DFT results

## tetragonal Sc5CoZn4 (P4/mmm, tetragonal), Al_Zn (8-fold site), site fraction 1/16
r²SCAN+rVV10 results
density of states within about 0.4 eV of the Fermi level: 0.649 states/eV per atom
spin polarisation near the Fermi level: 4.63 %
largest spin moment on one atom: 1.420 μB

## cubic Mn2Sb2O7 (Fd-3m, cubic), F_O (4-fold site), site fraction 1/28
PBEsol results
remark: not the ground state
substitution energy: -1.31 eV

## tetragonal ordered Mg0.4Zn0.6Te (100) (I-4m2, tetragonal), 4.4 Å thick
PET-OMat-S (machine-learned potential) results
surface energy: 0.21 J/m²

## rhombohedral In3Ga4P4As3 (R3m, rhombohedral)
r²SCAN results
lattice constant a: 4.053 Å
lattice constant c: 69.83 Å

## monoclinic Ca2Mn3O8 (C2/m, monoclinic)
r²SCAN+rVV10 results
remark: not the ground state
net moment: 0.69 μB per atom

## triclinic Cu4In3AlSe8 (P1, triclinic), Ge_In (site 3 of 3), site fraction 1/6
PBEsol+D3(BJ) results
remark: doubtful: it includes the strain energy of another functional's geometry
substitution energy: 1.23 eV

## monoclinic La2Pt6Pd2P (Cm, monoclinic), neutral La_i, 33 atoms per supercell
HSE06 results
density of states within about 0.4 eV of the Fermi level: 0.336 states/eV per atom

## cubic CmCd3O4 (Pm-3m, cubic)
WC results
net moment: 0.87 μB per atom

## triclinic AlGa4N3As2 (P1, triclinic)
r²SCAN results
remark: doubtful
hole mass (harmonic mean over directions): 1.215 m_e

## monoclinic CdN6 (C2, monoclinic)
PBEsol results
mean electron mass: 0.81 electron masses

## trigonal ZrNiAuAl (10-10) (P-3m1, trigonal), 11.0 Å thick
HSE06 results
work function: 3.76 eV

## hexagonal Zr6MnPb2 (P-62m, hexagonal)
HSE06 results
density of states within about 0.4 eV of the Fermi level: 0.735 states/eV per atom
highest zone-centre vibration of the computed cell: 202.8 cm⁻¹

## monoclinic MoAs2 (C2/m, monoclinic), Al_Mo, site fraction 1/12
PBEsol results
substitution energy: 1.44 eV

## trigonal WTiSi2C4 (P3m1, trigonal)
r²SCAN results
density of states within about 0.2 eV of the Fermi level: 0.284 states/eV per atom

## trigonal SrY2S3 (P-3m1, trigonal), P_S (next to 6 Y), site fraction 1/12
vdW-DF3-opt2 results
remark: doubtful: it includes the strain energy of another functional's geometry
substitution energy: 0.67 eV

## tetragonal MnGa5 (I4/mcm, tetragonal), Zn_Ga (9-fold site), site fraction 1/20
HSE06 results
remark: doubtful: it includes the strain energy of another functional's geometry
substitution energy: -0.01 eV

## Y5Ir2Sb (I4/mcm)
PET-OMat-S (machine-learned potential) results
energy of formation: -0.83 eV per atom

## orthorhombic Cs2Fe4Sb3P (Amm2, orthorhombic)
HSE06 results
net moment: 1.00 μB per atom

## Cs2MgSnTe4 (I-42m), (100) surface, 13.6 Å film
TASK results
calculated band gap: 2.17 eV

## monoclinic Zr3S2Se4 (C2/m, monoclinic), 2D slab, 1 monolayer
HSE06+D3(BJ) results
calculated band gap: 1.34 eV

## trigonal SrCa2N2 (P-3m1, trigonal), Si_N, site fraction 1/12
r²SCAN results
net spin moment of the cell: 1 μB

## hexagonal LaPdPb (P-62m, hexagonal)
r²SCAN results
volume: 25.0 Å³ per atom

## tetragonal Pd2Au (I4/mmm, tetragonal)
r²SCAN+SOC results
density of states within about 0.4 eV of the Fermi level: 1.139 states/eV per atom

## tetragonal Zr4RhGe (100) (I422, tetragonal), 13.1 Å thick
PBEsol results
work function: 3.34 eV

## SnGe5 (Pmm2), neutral Sn vacancy, 24-atom cell, Sn-rich
r²SCAN+SOC results
remark: doubtful: it includes the strain energy of another functional's geometry
defect formation energy: 2.66 eV

## monoclinic ScSbSe3 (P21/m, monoclinic), 2D slab, layer count 2
vdW-DF-C09 results
electron affinity: 4.66 eV

## rhombohedral InGa3Al4P8 (R3m, rhombohedral), neutral Ga_Al (site 1 of 4), 48-atom supercell, elemental reference states
r²SCAN results
defect formation energy: 0.47 eV

## tetragonal InGa4P3As2 (I-4m2, tetragonal), O_As, site fraction 1/6
r²SCAN results
lattice constant a: 3.891 Å
lattice constant c: 28.36 Å
mean distance from the doped site to its 4 nearest neighbours: 2.226 Å
change in volume per atom: -3.502 %

## rhombohedral Sc8AlIn3Se4 (R-3m, rhombohedral)
PBEsol results
remark: doubtful: the cell and its end members may not have kept one structure
energy of mixing from Sc2InSe and Sc2AlSe in the R-3m structure: 5.213 meV/atom

## rock-salt InAs (Fm-3m, cubic), Hg_In, site fraction 1/16
PBEsol results
density of states within about 0.4 eV of the Fermi level: 0.532 states/eV per atom

## Sr3Mg2Al4 (C2/m), (010) surface, 9.6 Å film
r²SCAN results
remark: doubtful: it includes the strain energy of another functional's geometry
surface energy: 0.73 J/m²

## rhombohedral MgCu2Zn4 (R-3m, rhombohedral)
PBEsol results
lowest optical phonon at the zone centre (negative if imaginary): 61.32 cm⁻¹